Calculated properties

underdense amorphous InGaZnO4 of density 4.75 g/cm³, In atom (with a share of the trapped electrons; neighbours O at 2.12, 2.17 and 2.22 Å; H at 2.22 Å; nearest metal In at 2.92 Å; 1.65 Å from the defect) at an O vacancy holding one H (charge -1; as H on metal; the missing O was bonded to 3 In; nearest metals In at 1.7 Å, In at 1.7 Å, In at 2.2 Å, Zn at 3.1 Å and Zn at 3.3 Å) by HSE06 ΔSCF on r²SCAN geometries (remark: not checked against measurements; a learned potential made the glass; it may ionize in a larger cell; metals trap two of the electrons, and in HSE06 such forms are almost never as stable as charge +1; without the cell's charged background, about 0.2 eV higher per unit of positive charge) -> core-level In 3d binding-energy shift (relative to its element's mean in the defect-free film) -0.83 eV
amorphous In-Ga-O with In:Ga = 1:2, In atom (neighbours O at 2.02, 2.13, 2.14, 2.16, 2.19 and 2.50 Å; nearest metal Ga at 3.13 Å), quenched structure 7, no defects by r²SCAN ΔSCF (remark: not checked against measurements; a learned potential made the glass) -> core-level In 3d binding-energy shift (relative to its element's mean in the defect-free film) -0.39 eV
amorphous multicomponent oxide with In, Ga and Zn cations in a mole ratio of 3:2:1, In atom (neighbours O at 2.08, 2.12, 2.12, 2.23 and 2.31 Å; nearest metal Ga at 3.03 Å; 2.24 Å from the defect) at an O vacancy (charge +2; the missing O was bonded to 1 In, 1 Ga and 1 Zn; nearest metals In at 2.2 Å, Ga at 2.5 Å, Zn at 2.7 Å, Zn at 2.7 Å and In at 3.5 Å) by r²SCAN ΔSCF (remark: not checked against measurements; a learned potential made the glass; without the cell's charged background, about 0.2 eV higher per unit of positive charge) -> core-level In 3d binding-energy shift (relative to its element's mean in the defect-free film) 0.69 eV
amorphous In-Ga-Zn oxide (In:Ga:Zn = 2:3:1), In atom (with a share of the trapped electrons; neighbours O at 2.11, 2.12 and 2.12 Å; nearest metal In at 2.70 Å; 3.25 Å from the defect) at interstitial H (charge -1; as a hydroxyl; nearest metals Ga at 2.4 Å, Ga at 2.5 Å, In at 2.6 Å, Ga at 2.8 Å and In at 3.2 Å) by HSE06 ΔSCF on r²SCAN geometries (remark: not checked against measurements; a learned potential made the glass; the structure isn't a minimum in HSE06; metals trap two of the electrons, and in HSE06 such forms are almost never as stable as charge +1; without the cell's charged background, about 0.2 eV higher per unit of positive charge) -> core-level In 3d binding-energy shift (relative to its element's mean in the defect-free film) -0.27 eV
zinc blende InP, pair made of a S atom occupying a P lattice site and a Be atom occupying an In lattice site, charge 0, atom: In with 3 P at 2.54 to 2.56 Å and 1 S at 2.64 Å, 2.6 Å from the defect by HSE06 ΔSCF on r²SCAN geometries (remark: such values missed their lab check, which had only other elements; one k-point can split like atoms by about 0.3 eV) -> core-level In 3d binding-energy shift (relative to the perfect crystal) 0.35 eV
amorphous In2O3 with an amorphous HfO2 overlayer, In atom (bonded to 5 O at 2.12 to 2.31 Å; 2.9 Å from the defect's centre; 3.5 Å into the amorphous In2O3 from the interface) at an O vacancy with 2 N in place of 2 O beside it (charge +6; 0.7 Å into the amorphous In2O3 from the interface) in a stack by r²SCAN ΔSCF on HSE06 geometries (remark: atoms' shifts narrowly missed their lab check; one small model of the interface; includes a wider rearrangement of the stack; an unsure alignment; atoms move off their sites; the defect has rebonded away from its first site) -> core-level In 3d binding-energy shift (relative to the mean line inside the amorphous In2O3 without the defect) 1.19 eV
In2O3 in the amorphous phase, In atom (neighbours O at 2.10, 2.19, 2.20 and 2.39 Å; H at 1.75 Å; nearest metal In at 3.41 Å; 1.75 Å from the defect) at an O vacancy with one H 2.8 Å away (charge -1; as H on metal; the missing O was bonded to 4 In; the metals nearest to the vacant site are In at 1.8 Å, In at 2.1 Å, In at 2.1 Å, In at 2.6 Å and In at 3.7 Å) by r²SCAN ΔSCF (remark: not checked against measurements; a learned potential made the glass; it may ionize in a larger cell; metals trap two of the electrons, and in HSE06 such forms are almost never as stable as charge +1; without the cell's charged background, about 0.2 eV higher per unit of positive charge) -> core-level In 3d binding-energy shift (relative to its element's mean in the defect-free film) -0.06 eV
amorphous In-Zn oxide (In:Zn = 2:1), nearest metal to an H on metal at an O vacancy holding two H (charge 0) by HSE06 ΔSCF on r²SCAN geometries (remark: not checked against measurements; a learned potential made the glass; some sites aren't minima in HSE06; some sites include a lasting rearrangement of the glass) -> core-level In 3d binding-energy shift (relative to its element's mean in the defect-free film, mean over 12 sites where that is In) -0.07 eV, core-level In 3d binding-energy shift (relative to its element's mean in the defect-free film, lowest of 12 sites where that is In) -0.57 eV, core-level In 3d binding-energy shift (relative to its element's mean in the defect-free film, highest of 12 sites where that is In) 0.27 eV, scatter (1σ) of the core-level In 3d binding-energy shift (over 12 sites where that is In) 0.28 eV, core-level In 3d binding-energy shift (relative to its element's mean in the defect-free film, mean over the 6 sites where it's bonded to 4 O and 1 H) 0.07 eV, core-level In 3d binding-energy shift (relative to its element's mean in the defect-free film, mean over the 5 sites where it's bonded to 5 O and 1 H) -0.30 eV
amorphous multicomponent oxide with In, Ga and Zn cations in a mole ratio of 10:1:1, In atom (neighbours O at 2.19, 2.23, 2.23, 2.29 and 2.42 Å; H at 1.78 Å; nearest metal Zn at 2.94 Å; 1.78 Å from the defect) at an O vacancy holding one H (charge -1; as H on metal; the missing O was bonded to 4 In; nearest metals In at 1.7 Å, In at 1.9 Å, In at 2.6 Å, In at 2.6 Å and In at 4.0 Å) by LAK ΔSCF on r²SCAN geometries (remark: not checked against measurements; a learned potential made the glass; it may ionize in a larger cell; metals trap two of the electrons, and in HSE06 such forms are almost never as stable as charge +1; without the cell's charged background, about 0.2 eV higher per unit of positive charge) -> core-level In 3d binding-energy shift (relative to its element's mean in the defect-free film) -0.01 eV
amorphous SiO2 on an amorphous InGaZnO4 substrate (structural model 2), In atom (bonded to 5 O at 2.09 to 2.36 Å and 1 H at 2.12 Å; bonded to the added H; 0.4 Å into the amorphous InGaZnO4 from the interface) at an O vacancy with added H (charge +1; 1.0 Å into the amorphous InGaZnO4 from the interface) in a stack by HSE06 ΔSCF (remark: atoms' shifts narrowly missed their lab check; one small model of the interface; includes a wider rearrangement of the stack) -> core-level In 3d binding-energy shift (relative to the same atom without the defect) 0.84 eV
amorphous multicomponent oxide with In, Ga and Zn cations in a mole ratio of 1:3:6, In atom (neighbours O at 2.06, 2.07, 2.15, 2.17 and 2.62 Å; nearest metal Ga at 2.93 Å; 2.51 Å from the defect) at an O vacancy (charge +2; the missing O was bonded to 1 In, 1 Ga and 2 Zn; nearest metals Ga at 2.2 Å, Zn at 2.2 Å, Zn at 2.3 Å, In at 2.5 Å and Zn at 2.9 Å) by HSE06 ΔSCF on r²SCAN geometries (remark: not checked against measurements; a learned potential made the glass; without the cell's charged background, about 0.2 eV higher per unit of positive charge) -> core-level In 3d binding-energy shift (relative to its element's mean in the defect-free film) 0.69 eV
amorphous In-Zn-O with In:Zn = 1:1, metal with a share of the trapped electrons at an O vacancy (charge 0) by r²SCAN ΔSCF (remark: not checked against measurements; a learned potential made the glass; some sites may ionize in a larger cell; some sites aren't minima in HSE06; some sites include a lasting rearrangement of the glass) -> core-level In 3d binding-energy shift (relative to its element's mean in the defect-free film, mean over the 6 sites where it's bonded to 5 O) -0.27 eV
amorphous multicomponent oxide with In, Ga and Zn cations in a mole ratio of 3:1:2, In atom (neighbours O at 2.05, 2.16, 2.23 and 2.23 Å; H at 1.87 Å; nearest metal Zn at 3.13 Å; 1.87 Å from the defect) at an O vacancy with one H 3.6 Å away (charge -1; as H on metal; the missing O was bonded to 3 In and 1 Ga; the metals nearest to the vacant site are Zn at 1.5 Å, Ga at 1.6 Å, In at 2.5 Å, Zn at 2.8 Å and Zn at 3.5 Å) by HSE06 ΔSCF on r²SCAN geometries (remark: not checked against measurements; a learned potential made the glass; it may ionize in a larger cell; metals trap two of the electrons, and in HSE06 such forms are almost never as stable as charge +1; without the cell's charged background, about 0.2 eV higher per unit of positive charge) -> core-level In 3d binding-energy shift (relative to its element's mean in the defect-free film) -0.08 eV